Calculated properties

Crystal, Symmetry, Method, Result
AgHfO(AsO4), C2/c, r²SCAN, mean Bader basin volume V_Bader of Ag 19.6 Å3; mean Bader basin volume V_Bader of Hf 10.0 Å3; mean Bader basin volume V_Bader of As 7.6 Å3; mean Bader basin volume V_Bader of O 14.7 Å3
RbHg2UCl6, P-3m1, r²SCAN+rVV10, mean Bader basin volume V_Bader of Rb 27.9 Å3; mean Bader basin volume V_Bader of Hg 46.8 Å3; mean Bader basin volume V_Bader of U 17.2 Å3; mean Bader basin volume V_Bader of Cl 32.3 Å3
Cd2PaPuO8, Cmmm, r²SCAN, mean Bader basin volume V_Bader of Cd 14.3 Å3; mean Bader basin volume V_Bader of Pa 16.6 Å3; mean Bader basin volume V_Bader of Pu 13.3 Å3; mean Bader basin volume V_Bader of O 14.2 Å3
C8H6F3IO6S, P-1, r²SCAN+rVV10, mean Bader basin volume V_Bader of C 9.1 Å3; mean Bader basin volume V_Bader of H 4.5 Å3; mean Bader basin volume V_Bader of O 17.3 Å3; mean Bader basin volume V_Bader of S 4.9 Å3; mean Bader basin volume V_Bader of I 31.4 Å3; mean Bader basin volume V_Bader of F 14.7 Å3